DFT (PBE) run on rhombohedral scandia (Sc₂O₃) [R3̄c, no. 167], (0001) facet, d_slab = 7.2 Å finished: mean nearest-neighbor separation = 2.036 Å, z_max − z_min of the slab's atomic positions = 4.627 Å, shortest interatomic distance = 1.962 Å
hybrid DFT (HSE06) run on lead(II) fluoride (PbF₂), (001)-oriented film, approximately 8 Å thick, with Sn on the outermost Pb sites finished: calculated smallest direct gap = 5.186 eV
DFT (PBEsol) run on monoclinic ordered Sn₀.₅Ge₀.₂₅Si₀.₂₅O₂ [P2, no. 3], neutral V_{Sn} center (site 1 of 2), 48-atom supercell finished: net μ_spin per cell = 4 Bohr magnetons, largest single-site spin moment (m_max) = 0.403 Bohr magnetons
PW91 run on B2 iron monoaluminide(110) slab, d_slab = 10.1 Å (remark: doubtful: it includes the strain energy of another functional's geometry) finished: γ_surf = 1.85 J/m²
revPBE run on rhombohedral PdAu(101̄0) slab [R3̄m, no. 166], d_slab = 4.1 Å (remark: doubtful: it includes the strain energy of another functional's geometry) finished: γ_surf = 1.17 J/m²
LAK run on orthorhombic RbCdHg₃As₃ [Pmm2, no. 25] (remark: doubtful: it includes the strain energy of another functional's geometry) finished: formation energy from the elements = 0.06 eV atom⁻¹
DFT (PBEsol) run on SnSiC2 [P3m1], P substituting for Si (site 1 of 2), 1 in 8 (remark: doubtful) finished: net μ_spin per cell = 0.104 Bohr magnetons, largest single-site spin moment (m_max) = 0.006 Bohr magnetons
HSE06@PBE run on tetragonal ZrSnO₄ [I4₁/a, no. 88] finished: calculated energy gap = 4.70 eV
PET-MAD-S 1.6+D3(BJ) (machine-learned potential) run on orthorhombic BiSbS₃ [Pnma, no. 62], ultrathin sheet, number of layers: 2 finished: cleavage energy = 0.54 J/m²
DFT (PBEsol) run on tetragonal ordered W₀.₅Mo₀.₅O₃ [P4mm, no. 99], Nb_{W} center, 1 in every 4 substituted finished: calculated width of the largest electronic gap close to E_F = 0.464 eV, calculated HOMO-LUMO energy gap ΔE_HL = 0.000 eV
PBE+U run on tetragonal Sr₂FeNiO₆ [P4/mmm, no. 123] finished: largest single-site spin moment (m_max) = 3.583 Bohr magnetons
DFT (PBE) run on trigonal Zr₂VN₃ [P3̄m1, no. 164] finished: formation energy from the elements = -1.44 eV atom⁻¹
DFT (PBEsol) run on In2Si2O7 [C2/m], (110) surface, 10.4 Å film finished: γ_surf = 0.91 J/m²
MACE-MPA-0+D3(BJ) (machine-learned potential) run on Ga2Al4P2Sb3As [P1] finished: formation energy from the elements = -0.27 eV atom⁻¹
DFT (PBEsol) run on orthorhombic PdAuSn₈(010) slab [C222, no. 21], d_slab = 5.8 Å finished: work function Φ = 4.20 eV
PET-MAD-S 1.6 (machine-learned potential) run on rhombohedral Pb₄SnTe₅ [R3̄m, no. 166] finished: average volume per atom = 34.6 Å3/atom
DFT (PBEsol) run on rhombohedral ordered Ga₀.₄Al₀.₆As₀.₂Sb₀.₈(112̄0) slab [R3m, no. 160], d_slab = 8.6 Å finished: ionization energy = 4.83 eV
PET-MAD-S 1.6 (machine-learned potential) run on tetragonal NaAgSc₂Se₄ [P4/mmm, no. 123] finished: formation energy from the elements = -1.41 eV atom⁻¹
PET-OMat-S (machine-learned potential) run on Ta2CSe [Imm2], (010) surface, 9.7 Å film finished: γ_surf = 1.71 J/m²
rev-vdW-DF2 run on cubic TaTi(110) slab [Pm3̄m, no. 221], d_slab = 4.6 Å finished: work function Φ = 4.43 eV
HSE06@PBE run on Zr2MoWO10 [Cm], N substituting for O (site 7 of 8), 5% N finished: calculated width of the largest electronic gap close to E_F = 1.803 eV, calculated HOMO-LUMO energy gap ΔE_HL = 1.803 eV, net μ_spin per cell = 1 Bohr magnetons, largest single-site spin moment (m_max) = 0.220 Bohr magnetons
DFT (PBE) run on wurtzite InP [P63mc], (10-10) surface, 7.3 Å film finished: γ_surf = 0.50 J/m² [experimental value: InP (F-43m): surface energy = 0.86 J/m² (single crystal, (110) face, indentation bend fracture)]
DFT (PBEsol) run on CdO [Fm-3m], (001) surface, 11.8 Å film finished: γ_surf = 0.68 J/m² [experimental value: CdO (Fm-3m): mean surface energy = 0.5 J/m² (rough surface enthalpy from heat of dissolution of powder, heat of solution calorimetry)]
PBE+D3(BJ) run on trigonal GeSSe [P3m1, no. 156], P_{Se} center, 1 in every 9 substituted finished: cell length a = 3.465 Å, cell parameter along the c axis = 5.932 Å, doped-site bond distance d_avg, averaged over the 3 nearest neighbours = 2.449 Å, relative variation of the volume per atom = -0.810 %
DFT (PBE) run on monoclinic Sc₂AlIn₂GaN₆ [C2, no. 5] (remark: doubtful: it includes the strain energy of another functional's geometry) finished: formation energy from the elements = -0.62 eV atom⁻¹
DFT (LDA) run on TiCu [P4/nmm], neutral Cu vacancy, under -1.5% of biaxial strain in the (001) plane, 32-atom cell finished: avg. 1NN radial relaxation around the defect (+ outward, − inward) = -0.025 Å, largest displacement magnitude among host-lattice atoms = 0.070 Å
PET-OMat-S (machine-learned potential) run on scheelite-type yttrium orthovanadate(001) slab, d_slab = 5.6 Å finished: γ_surf = 0.60 J/m²
PBE0@PBE run on orthorhombic ordered LiBiSe₁.₅S₀.₅(100) slab [Imm2, no. 44], d_slab = 14.0 Å finished: electron affinity χ = 3.67 eV
PBEsol+D3 run on θ-Al2O3 [C2/m], (100) surface, 17.4 Å film finished: electron affinity χ = 2.87 eV [experimental value: Al2O3 (amorphous): electron affinity = 3 eV]
DFT (LDA) run on fluorite SrF2 [Fm-3m], (110) surface, 12.0 Å film finished: γ_surf = 0.71 J/m² [experimental value: SrF2 (fluorite, Fm-3m): surface energy = 0.356 J/m² (controlled cleavage)]
DFT (PBE) run on rhombohedral cadmium metastannate(112̄0) slab, d_slab = 11.0 Å finished: ionization energy = 6.82 eV
PET-OMat-S+D3(BJ) (machine-learned potential) run on monoclinic Sn₂GeSi₂CN₈ [Pm, no. 6] (remark: doubtful: the cell and its end members may not have kept one structure) finished: ΔH_mix relative to Sn₂GeSi₃N₈ (Pm) and Sn₂GeC₃N₈ (Pm) = -2.241 meV atom⁻¹